Calculated properties

| formula | space group | system | theory | result |
|---|---|---|---|---|
| η-AuSn₄ | Ccce | +1% biaxial strain in the (001) plane, other dimensions held | MACE-MPA-0 (machine-learned potential) | ΔE vs. the undeformed cell 1.814 meV atom⁻¹; average of the two in-plane principal stresses (tension taken as positive) 1.074 GPa |
| CHf₂N | R3̄m | +3% uniaxial strain along [0001] | CHGNet 0.3.0 (machine-learned potential) | ΔE vs. the undeformed cell 8.037 meV atom⁻¹; uniaxial normal stress (compression negative) 6.647 GPa |
| GeMoSi | Cmcm | +1.12% shear strain between [100] and [010] | PET-OMat-S (machine-learned potential) | ΔE vs. the undeformed cell 0.761 meV atom⁻¹; shear stress 1.549 GPa |
| bromellite (beryllium monoxide) | - | +1.6% uniaxial strain along [0001], other dimensions held | PET-OMAD-S+D3(BJ) (machine-learned potential) | ΔE vs. the undeformed cell 2.653 meV atom⁻¹; uniaxial normal stress (compression negative) 7.701 GPa |
| Hf₂S₃Se₃Ti | - | two-dimensional (2D) nanosheet, +2% biaxial strain in its plane | PET-OMat-S+D3(BJ) (machine-learned potential) | ΔE vs. the undeformed cell 7.709 meV atom⁻¹; avg. in-plane σ_2D (tension > 0) 1.608 N/m |
| Mg4S3Te | Pm | +1.5% uniaxial strain along [010] | PET-MAD-S 1.6 (machine-learned potential) | ΔE vs. the undeformed cell 0.899 meV atom⁻¹; uniaxial normal stress (compression negative) 0.741 GPa |
| ordered W₀.₅Mo₀.₅O₃ | P4mm | +1.5% biaxial strain in the (001) plane | GGA-PBE | ΔE vs. the undeformed cell 7.602 meV atom⁻¹; average of the two in-plane principal stresses (tension taken as positive) 5.835 GPa |
| B₂MnMoW | Cmmm | -0.75% biaxial strain in the (001) plane | PET-OMat-S (machine-learned potential) | ΔE vs. the undeformed cell 1.308 meV atom⁻¹; average of the two in-plane principal stresses (tension taken as positive) -2.586 GPa |
| TiHfCN | P4/mmm | +1.6% uniaxial strain along [001], other dimensions held | PET-OMAD-S (machine-learned potential) | ΔE vs. the undeformed cell 4.907 meV atom⁻¹; uniaxial normal stress (compression negative) 8.696 GPa |
| Mg₃N₂O₈ | P2₁/c | +2% uniaxial strain along [001] | PET-OMAD-S (machine-learned potential) | ΔE vs. the undeformed cell 1.428 meV atom⁻¹; uniaxial normal stress (compression negative) 2.161 GPa |
| MnFe2 | P-3m1 | +1.5% biaxial strain in the (10-10) plane | MEAM (force field) | ΔE vs. the undeformed cell 4.969 meV atom⁻¹; average of the two in-plane principal stresses (tension taken as positive) 4.361 GPa |
| AlGa₃In₄N₈ | Pm | +2% biaxial strain in the (001) plane, other dimensions held | PET-OMAD-S (machine-learned potential) | ΔE vs. the undeformed cell 10.71 meV atom⁻¹; average of the two in-plane principal stresses (tension taken as positive) 6.250 GPa |
| ordered Hf₀.₇₅Zr₀.₂₅O₂ | Pmm2 | +3% uniaxial strain along [010], other dimensions held | SevenNet-l3i5 (machine-learned potential) | ΔE vs. the undeformed cell 10.57 meV atom⁻¹; uniaxial normal stress (compression negative) 9.672 GPa |
| AlCNbTi | P3̄m1 | +2.4% uniaxial strain along [1-100] | GGA-PBEsol | ΔE vs. the undeformed cell 7.077 meV atom⁻¹; uniaxial normal stress (compression negative) 6.600 GPa |
| ordered Mg₀.₅Zn₀.₅O | P6̄m2 | -1.5% biaxial strain in the (10-10) plane | GGA-PBEsol | ΔE vs. the undeformed cell 2.815 meV atom⁻¹; average of the two in-plane principal stresses (tension taken as positive) -2.573 GPa |
| ordered Ta₀.₁₂₅Nb₀.₈₇₅N | Fmm2 | -2% uniaxial strain along [001] | PET-MAD-S 1.6 (machine-learned potential) | ΔE vs. the undeformed cell 6.085 meV atom⁻¹; uniaxial normal stress (compression negative) -9.151 GPa |
| cubic barium metastannate | - | -1.2% biaxial strain in the (110) plane | GGA-PBEsol | ΔE vs. the undeformed cell 4.316 meV atom⁻¹; average of the two in-plane principal stresses (tension taken as positive) -3.938 GPa |
| CoCu₅Ni₄ | P6̄m2 | +1.5% biaxial strain in the (0001) plane | EAM (force field) | ΔE vs. the undeformed cell 4.929 meV atom⁻¹; average of the two in-plane principal stresses (tension taken as positive) 4.377 GPa |
| GeO₆Si₂ | C2 | +0.75% biaxial strain in the (001) plane | SevenNet-0 (machine-learned potential) | ΔE vs. the undeformed cell 0.315 meV atom⁻¹; average of the two in-plane principal stresses (tension taken as positive) 0.509 GPa |
| zinc monosulfide | P6₃mc | +0.8% biaxial strain in the (0001) plane | PET-MAD-S 1.6+D3(BJ) (machine-learned potential) | ΔE vs. the undeformed cell 1.200 meV atom⁻¹; average of the two in-plane principal stresses (tension taken as positive) 1.236 GPa |
| ordered In₁.₅Al₀.₅O₃ | R3 | -0.8% uniaxial strain along [0001] | GGA-PBE | ΔE vs. the undeformed cell 0.496 meV atom⁻¹; uniaxial normal stress (compression negative) -1.496 GPa |
| TlInAsBr | Fmmm | +2% biaxial strain in the (100) plane, other dimensions held | PET-OMat-S (machine-learned potential) | ΔE vs. the undeformed cell 2.983 meV atom⁻¹; average of the two in-plane principal stresses (tension taken as positive) 0.685 GPa |
| orthorhombic Ag₃Sn | - | +3% biaxial strain in the (010) plane | PET-MAD-S 1.6 (machine-learned potential) | ΔE vs. the undeformed cell 9.059 meV atom⁻¹; average of the two in-plane principal stresses (tension taken as positive) 2.528 GPa |
| Sb₂Se₂SnTe₂ | R3m | +3% uniaxial strain along [1-100], other dimensions held | rev-vdW-DF2 | ΔE vs. the undeformed cell 6.087 meV atom⁻¹; uniaxial normal stress (compression negative) 2.143 GPa |